Simulation summary

gaseous Lu(OH)2, name: dihydroxolutetium; binary-encounter-Bethe (BEB) theory on G0W0 levels//ωB97X-D3(BJ) (remark: not checked against measurements); maximum of the total ionization cross section σ_ion(E) for electron collisions: 8.74 Å²; electron energy at the ionization cross section maximum: 88 eV
bare α-Al2O3(1-102), ordered monolayer of the carboxylic acid C5H10O2 (R-COOH → RCOO* + H*, R = butyl, H* on a surface anion), 2.74 molecules per nm², 2 per cell; rev-vdW-DF2 (remark: this kind of calculation missed its lab check; such tilts were far too large); mean θ_tilt (tail axis to surface normal): 73 degrees